Computed values

Formula, Case, Method, Remark, Total spin-up minus spin-down population of the As atoms [electrons], Total spin-up minus spin-down population of the Ga atoms [electrons], Total spin-up minus spin-down population of the Zn atoms [electrons]
gallium arsenide, "zinc-vacancy pair (Zn(Ga)–V(As)), spin-1/2 center with charge -1, near-Cs symmetry", DFT-HSE06, this charge is never the stable one, 0.34, 0.66, 0.01